DFT results

- model native oxide of Cu: Cu₂O(100), bridging OH coverage 5.6 per nm², reaction Ru(C6H6)(chd) → Ru(C6H6)* + chd (Ru(C6H6)(chd) = (benzene)(1,3-cyclohexadiene)ruthenium), A = 1.43 nm², P = 10 Pa: transition-state theory on optB88-vdW//r2SCAN+rVV10 (remark: r2SCAN+rVV10 missed its lab check on sticking probabilities; a lower path may exist; from a constrained structure, not a true saddle; with estimated vibrations) log10 of the net rate per site in s⁻¹, ignoring competing reactions (150 °C) -21.9, log10 of the net rate per site in s⁻¹, ignoring competing reactions (250 °C) -18.1, log10 of the net rate per site in s⁻¹, ignoring competing reactions (350 °C) -15.5, log10 of the net rate per site in s⁻¹, ignoring competing reactions (450 °C) -13.6
- amorphous Ta₂O₅ surface bearing 4.7 OH groups per nm², reaction [C5H7O2]* + HfCl4 → Cl* + [C5H7O2]HfCl3* at a full inhibitor layer of acetylacetone (enol) (bound by Hacac + OH* → C5H7O2* + H2O; 3.1 per nm²), less one molecule per cell,, A = 1.27 nm², P = 10 Pa: transition-state theory on r2SCAN+rVV10 (remark: not checked against measurements; a higher saddle may lie on the way; from a constrained structure, not a true saddle; one patch of a glass that a learned potential made; the product can fall back, so it assumes a further step that takes 1 s; the slab has a lower form; with estimated vibrations) log10 of the net rate per site in s⁻¹, ignoring competing reactions (150 °C) -19.4, log10 of the net rate per site in s⁻¹, ignoring competing reactions (250 °C) -15.7, log10 of the net rate per site in s⁻¹, ignoring competing reactions (350 °C) -13.2
- β-Si3N4(0001) with 6.0 OH and 6.0 NH per nm², reaction O-H* + Hf(NMe2)4 → O-Hf(NMe2)3* + HNMe2 (Hf(NMe2)4 = tetrakis(dimethylamido)hafnium), 1.50 nm² cell, gas at 10 Pa: transition-state theory on ωB97M-V//r2SCAN+rVV10 (remark: r2SCAN+rVV10 missed its lab check on sticking probabilities; a lower path may exist; the slab has a lower form) log10 of the net rate per site in s⁻¹, ignoring competing reactions (150 °C) 4.1, log10 of the net rate per site in s⁻¹, ignoring competing reactions (250 °C) 4.1, log10 of the net rate per site in s⁻¹, ignoring competing reactions (350 °C) 3.7, log10 of the net rate per site in s⁻¹, ignoring competing reactions (450 °C) 3.0
- clean Ru(0001), reaction [C6H6N]* + Ru(cymene)(chd) → [C6H6N]Ru(cymene)* + chd (Ru(cymene)(chd) = (1,3-cyclohexadiene)(p-cymene)ruthenium) at a full inhibitor layer of aniline (bound by aniline → C6H6N* + ½ H2; 1.9 per nm²), less one molecule per cell,, A = 1.57 nm², P = 10 Pa: transition-state theory on optB88-vdW//r2SCAN+rVV10 (remark: not checked against measurements; crowded by its periodic images; from a constrained structure, not a true saddle; the separated products may be too high; with estimated vibrations) log10 of the net rate per site in s⁻¹, ignoring competing reactions (150 °C) -3.4, log10 of the net rate per site in s⁻¹, ignoring competing reactions (250 °C) -0.2, log10 of the net rate per site in s⁻¹, ignoring competing reactions (350 °C) 1.9
- amorphous Al₂O₃ with 7.2 × 10¹⁴ F atoms/cm², reaction [C6H7N]* + MoO2Cl2 → [C6H7N]·MoO2Cl2 at a full inhibitor layer of aniline (bound by aniline → aniline*; 0.9 per nm²), A = 1.11 nm², P = 10 Pa: transition-state theory on r2SCAN+rVV10 (remark: not checked against measurements; one patch of a glass that a learned potential made; the slab has a lower form; with estimated vibrations) log10 of the net rate per site in s⁻¹, ignoring competing reactions (250 °C) -8.3, log10 of the net rate per site in s⁻¹, ignoring competing reactions (400 °C) -5.4, log10 of the net rate per site in s⁻¹, ignoring competing reactions (550 °C) -3.7
- amorphous SiO₂ surface bearing 4.1 OH groups per nm², reaction O-H* + HfCp2Cl2 → O-Hf(C5H5)Cl2* + CpH (HfCp2Cl2 = dichlorobis(cyclopentadienyl)hafnium) at a full inhibitor layer of (dimethylamino)trimethylsilane (bound by SiMe3(NMe2) + H* → SiC3H9* + C2H7N; 2.8 per nm²), A = 1.45 nm², P = 10 Pa: transition-state theory on r2SCAN+rVV10 (remark: not checked against measurements; a higher saddle may lie on the way; a spectator ligand has slipped on or left its metal; one patch of a glass that a learned potential made; the slab has a lower form; with estimated vibrations) log10 of the net rate per site in s⁻¹, ignoring competing reactions (150 °C) -42.3, log10 of the net rate per site in s⁻¹, ignoring competing reactions (250 °C) -34.8, log10 of the net rate per site in s⁻¹, ignoring competing reactions (350 °C) -29.7
- clean Pt(111), reaction RuCpEt(CO)2 → Ru(C5H5)(CO)2* + Et* (RuCpEt(CO)2 = dicarbonyl(cyclopentadienyl)(ethyl)ruthenium), A = 1.07 nm², P = 10 Pa: transition-state theory on rev-vdW-DF2//r2SCAN+rVV10 (remark: this method missed its lab check on sticking probabilities; a lower path may exist; its electronic state is in doubt; with estimated vibrations) log10 of the net rate per site in s⁻¹, ignoring competing reactions (150 °C) 1.9, log10 of the net rate per site in s⁻¹, ignoring competing reactions (250 °C) 3.8, log10 of the net rate per site in s⁻¹, ignoring competing reactions (350 °C) 4.1, log10 of the net rate per site in s⁻¹, ignoring competing reactions (450 °C) 4.1
- amorphous WO₃ surface bearing 4.1 OH groups per square nanometer, a model of the native oxide on W metal, reaction O-H* + Ru(tmm)(CO)3 → O-Ru(CO)3(tmm·H)* (Ru(tmm)(CO)3 = tricarbonyl(trimethylenemethane)ruthenium) at a full inhibitor layer of trimethoxy(propyl)silane (bound by Si(nPr)(OMe)3 + H* → SiC5H13O2* + CH4O; 2.0 per nm²), less one molecule per cell,, A = 1.46 nm², P = 10 Pa: transition-state theory on optB88-vdW//r2SCAN+rVV10 (remark: not checked against measurements; an unconfirmed saddle; one patch of a glass that a learned potential made; the product can fall back, so it assumes a further step that takes 1 s; with estimated vibrations) log10 of the net rate per site in s⁻¹, ignoring competing reactions (150 °C) -6.2, log10 of the net rate per site in s⁻¹, ignoring competing reactions (250 °C) -7.7, log10 of the net rate per site in s⁻¹, ignoring competing reactions (350 °C) -8.7
- amorphous HfO₂ surface bearing 6.7 OH groups per nm², reaction C4H12NSi* + H2O → C4H13NOSi + H* at a full inhibitor layer of bis(dimethylamino)dimethylsilane (bound by SiMe2(NMe2)2 + H* → SiC4H12N* + C2H7N; 1.7 per nm²), A = 1.19 nm², P = 10 Pa: transition-state theory on ωB97M-V//r2SCAN+rVV10 (remark: r2SCAN+rVV10 missed its lab check on layers' densities and losses; one patch of a glass that a learned potential made; the saddle covers only part of the step; with estimated vibrations) log10 of the net rate per site in s⁻¹, ignoring competing reactions (150 °C) -9.8, log10 of the net rate per site in s⁻¹, ignoring competing reactions (250 °C) -7.8, log10 of the net rate per site in s⁻¹, ignoring competing reactions (350 °C) -6.4, log10 of the net rate per site in s⁻¹, ignoring competing reactions (450 °C) -5.4
- clean TiN(100), reaction MoCl5 → MoCl4* + Cl* at a full inhibitor layer of ethanol (bound by EtOH → C2H5O* + ½ H2; 6.7 per nm²), A = 1.78 nm², P = 10 Pa: transition-state theory on r2SCAN+rVV10 (remark: not checked against measurements; a product has no bond to the surface, and might desorb; an unconfirmed saddle; each molecule is taken to wait as the bound ion; the adsorbed precursor is ionized, so this holds only at about one per cell; the product can fall back, so it assumes a further step that takes 1 s; with estimated vibrations) log10 of the net rate per site in s⁻¹, ignoring competing reactions (250 °C) -0.6, log10 of the net rate per site in s⁻¹, ignoring competing reactions (400 °C) -2.9, log10 of the net rate per site in s⁻¹, ignoring competing reactions (550 °C) -5.0
- bare W(110), reaction TaCl5 → TaCl4* + Cl*, 1.13 nm² cell, gas at 10 Pa: transition-state theory on rev-vdW-DF2//r2SCAN+rVV10 (remark: this method missed its lab check on sticking probabilities; an upper limit; no saddle was found) log10 of the net rate per site in s⁻¹, ignoring competing reactions (150 °C) 4.1, log10 of the net rate per site in s⁻¹, ignoring competing reactions (250 °C) 4.1, log10 of the net rate per site in s⁻¹, ignoring competing reactions (350 °C) 4.0, log10 of the net rate per site in s⁻¹, ignoring competing reactions (450 °C) 4.0
- bare Mo(110), reaction Ru(EtCp)2 → C14H17Ru* + H* (by C-H scission; Ru(EtCp)2 = bis(ethylcyclopentadienyl)ruthenium) at a full inhibitor layer of bis(dimethylamino)dimethylsilane (bound by SiMe2(NMe2)2 → SiC6H17N2* + ½ H2; 2.0 per nm²), 1.54 nm² cell, gas at 10 Pa: transition-state theory on optB88-vdW//r2SCAN+rVV10 (remark: not checked against measurements; an unconfirmed saddle; assumes that the H is carried off; the inhibitors move aside, over an unknown barrier; with estimated vibrations) log10 of the net rate per site in s⁻¹, ignoring competing reactions (150 °C) -1.1, log10 of the net rate per site in s⁻¹, ignoring competing reactions (250 °C) -1.2, log10 of the net rate per site in s⁻¹, ignoring competing reactions (350 °C) -1.2
- amorphous TiO2 with 4.1 OH per nm², reaction Ru(tmm)(CO)3 → Ru(tmm)(CO)2* + CO (Ru(tmm)(CO)3 = tricarbonyl(trimethylenemethane)ruthenium) at a full inhibitor layer of acetic acid (bound by AcOH + OH* → C2H3O2* + H2O; 4.1 per nm²), less one molecule per cell,, 1.46 nm² cell, gas at 10 Pa: transition-state theory on ωB97M-V//r2SCAN+rVV10 (remark: not checked against measurements; from a constrained structure, not a true saddle; its electronic state is in doubt; one patch of a glass that a learned potential made; with estimated vibrations) log10 of the net rate per site in s⁻¹, ignoring competing reactions (150 °C) -13.1, log10 of the net rate per site in s⁻¹, ignoring competing reactions (250 °C) -10.8, log10 of the net rate per site in s⁻¹, ignoring competing reactions (350 °C) -9.2
- a-Si₂N₂O with NH₂, OH and NH surface densities of 1.7, 3.4 and 3.4 nm⁻², reaction PH2(tBu) → C4H10P* + H* (by P-H scission, with the H going to the surface's N or O, opening one of the surface's Si-N bonds; PH2(tBu) = (tert-butyl)phosphine), A = 1.18 nm², P = 10 Pa: transition-state theory on rev-vdW-DF2//r2SCAN+rVV10 (remark: this method missed its lab check on sticking probabilities; its edge-sharing tetrahedra may be unusually reactive; one patch of a glass that a learned potential made; the product can fall back, so it assumes a further step that takes 1 s; the slab has a lower form) log10 of the net rate per site in s⁻¹, ignoring competing reactions (150 °C) -17.6, log10 of the net rate per site in s⁻¹, ignoring competing reactions (250 °C) -14.3, log10 of the net rate per site in s⁻¹, ignoring competing reactions (350 °C) -12.3, log10 of the net rate per site in s⁻¹, ignoring competing reactions (450 °C) -12.1
- clean Cu(111), reaction CH3O3S* → CH3O2S* + O* at a full inhibitor layer of methanesulfonic acid (bound by MeSO3H → CH3SO3* + ½ H2; 5.4 per nm²), 1.48 nm² surface unit cell: transition-state theory on r2SCAN+rVV10 (remark: this method missed its lab check on layers' densities and losses; faster ways of decomposing weren't searched; other bonds change too; the initial surface has a lower form; the product can fall back, so it assumes a further step that takes 1 s; the products may lie far above their lowest places) log10 of the net rate per site in s⁻¹, ignoring competing reactions (150 °C) -8.3, log10 of the net rate per site in s⁻¹, ignoring competing reactions (250 °C) -6.7, log10 of the net rate per site in s⁻¹, ignoring competing reactions (350 °C) -5.7, log10 of the net rate per site in s⁻¹, ignoring competing reactions (450 °C) -4.9
- Si₀.₅Ge₀.₅(100)-(2×1) slab with one H adsorbed on each atom of the surface dimers, reaction Ge-H* + SiMe3(NMe2) → Ge-SiMe3* + HNMe2 (SiMe3(NMe2) = (dimethylamino)trimethylsilane), A = 1.22 nm², P = 10 Pa: transition-state theory on r2SCAN+rVV10 (remark: this method missed its lab check on sticking probabilities; one random arrangement of the alloy) log10 of the net rate per site in s⁻¹, ignoring competing reactions (150 °C) -9.7, log10 of the net rate per site in s⁻¹, ignoring competing reactions (250 °C) -8.2, log10 of the net rate per site in s⁻¹, ignoring competing reactions (350 °C) -7.2, log10 of the net rate per site in s⁻¹, ignoring competing reactions (450 °C) -6.4